Simulation summary

hydroxylated α-Al2O3(1-102), with 4.1 terminal OH and 4.1 bridging OH per nm², band of the O-H stretch of OH bonded to Al (one mode per cell) at the reacting site before the step O-H* + SiMe3(NMe2) → O-SiMe3* + HNMe2, 1.2 nm² cell by r2SCAN+rVV10 -> average bond length for the stretching mode 0.958 Å, Cartesian harmonic force constant k coupling the two atoms along their bond 51.0 eV/Å²
CN adsorbed on Ni-terminated δ-Ni$_{2}$Si(100) (axes b < a < c) precovered with 7.6 Si per nm², slab area 1.05 × 10⁻¹⁴ cm² per cell by rev-vdW-DF2 -> shortest adsorbate-to-substrate C–Ni bond distance 1.90 Å, shortest adsorbate-to-substrate C–Si bond distance 1.92 Å, shortest adsorbate-to-substrate N–Si bond distance 1.88 Å, carbon–nitrogen bond length in the adsorbate 1.25 Å